Compound  Space group  System  Method  Result  measured
LaGdCo2O6  Pmn2_1  -  r²SCAN  volumetric mass density 7.80 g/cm3; energy relative to the most stable decomposition products 4 meV per atom; cohesive energy E_c 5.99 eV/atom  -
Li10Ti3Si2O15  Cmc2_1  -  r²SCAN  volumetric mass density 2.68 g/cm3; energy relative to the most stable decomposition products 46 meV per atom; cohesive energy E_c 5.50 eV/atom  -
NiMn(BO3)F  Pna2_1  -  r²SCAN+U  volumetric mass density 4.43 g/cm3; energy relative to the most stable decomposition products 11 meV per atom  -
Lu2Cr3O12  P1  -  r²SCAN+U  volumetric mass density 3.93 g/cm3; energy relative to the most stable decomposition products 11 meV per atom  -
NaCu2F6  Imma  -  r²SCAN  volumetric mass density 3.40 g/cm3; energy relative to the most stable decomposition products 35 meV per atom; cohesive energy E_c 3.59 eV/atom; total DOS at the Fermi energy 0.15 per eV per atom  -
UO2(OH)2·H2O  P2_1/m  -  r²SCAN+rVV10  volumetric mass density 4.77 g/cm3; energy relative to the most stable decomposition products 35 meV per atom; cohesive energy E_c 4.87 eV/atom  UO3(H2O)2 (schoepite, Pbca): density = 4.83 g/cm³ (X-ray density)
Hf2Ga7  P4/mmm  -  PBE  volumetric mass density 8.80 g/cm3; cohesive energy E_c 3.77 eV/atom; total DOS at the Fermi energy 0.36 per eV per atom  -
Ba4Bi2Te  I4/mmm  -  r²SCAN  volumetric mass density 4.94 g/cm3; energy relative to the most stable decomposition products 314 meV per atom; cohesive energy E_c 3.27 eV/atom  -
VOF  P21/c  -  r²SCAN+U  volumetric mass density 4.31 g/cm3; energy relative to the most stable decomposition products 17 meV per atom  VOF (rutile, P42/mnm): density = 4.41 g/cm³ (X-ray density, X-ray cell)
LaNCl  C2/m  -  r²SCAN+rVV10  volumetric mass density 4.82 g/cm3; energy relative to the most stable decomposition products 77 meV per atom; cohesive energy E_c 5.49 eV/atom  -
NaOsAsO6  P312  non-spin-polarized  r²SCAN  volumetric mass density 5.66 g/cm3; cohesive energy E_c 4.54 eV/atom; total DOS at the Fermi energy 0.173 per eV per atom  -
zinc-blende CuCl  -  -  r²SCAN  volumetric mass density 4.28 g/cm3; energy relative to the most stable decomposition products 53 meV per atom; cohesive energy E_c 3.15 eV/atom  density = 4.14 g/cm³ (γ, zincblende), cohesive energy = 596 kJ/mol (heats of formation)
GdPd2Al3  P6/mmm  -  r²SCAN  volumetric mass density 7.08 g/cm3; energy relative to the most stable decomposition products -37 meV per atom; cohesive energy E_c 4.71 eV/atom; total DOS at the Fermi energy 0.39 per eV per atom  -
BaBe2N2  I4/mmm  -  r²SCAN+rVV10  volumetric mass density 5.63 g/cm3; cohesive energy E_c 5.05 eV/atom  -
Li4Rh2Cd3Sn  R3m  -  r²SCAN+rVV10  volumetric mass density 6.97 g/cm3; energy relative to the most stable decomposition products 78 meV per atom; cohesive energy E_c 2.86 eV/atom; total DOS at the Fermi energy 0.29 per eV per atom  -
CsPbF3  P2_13  -  r²SCAN  volumetric mass density 5.67 g/cm3; cohesive energy E_c 3.89 eV/atom  CsPbF3 (Pm-3m): density = 6 g/cm³
LiRaLaTe3  Cmcm  -  PBE  volumetric mass density 5.75 g/cm3; cohesive energy E_c 3.92 eV/atom  -
Na5GaO4  P-4m2  -  r²SCAN  volumetric mass density 2.93 g/cm3; energy relative to the most stable decomposition products 49 meV per atom; cohesive energy E_c 3.61 eV/atom  Na5GaO4 (orthorhombic, Pbca): density = 3.04 g/cm³
GdBiHfO2  I4mm  -  r²SCAN  volumetric mass density 10.69 g/cm3; energy relative to the most stable decomposition products 129 meV per atom; cohesive energy E_c 6.26 eV/atom; total DOS at the Fermi energy 0.24 per eV per atom  -
CsLiCdS2  I-4m2  -  r²SCAN  volumetric mass density 4.05 g/cm3; energy relative to the most stable decomposition products -35 meV per atom  -
MgAuIn  P-62m  -  r²SCAN  volumetric mass density 9.21 g/cm3; cohesive energy E_c 2.93 eV/atom; total DOS at the Fermi energy 0.30 per eV per atom  -
NaCa2AuO4  P4/m  -  r²SCAN  volumetric mass density 5.58 g/cm3; cohesive energy E_c 4.48 eV/atom  -
Ag2BeSiS4  I-4  -  r²SCAN  volumetric mass density 4.14 g/cm3; energy relative to the most stable decomposition products -3 meV per atom; cohesive energy E_c 3.91 eV/atom  -
3C-SiC  -  -  PBE  volumetric mass density 3.17 g/cm3; energy relative to the most stable decomposition products -203 meV per atom; cohesive energy E_c 6.41 eV/atom  density = 3.2 g/cm³ (3C, 300 K), cohesive energy = 6.34 eV per atom (β (cubic))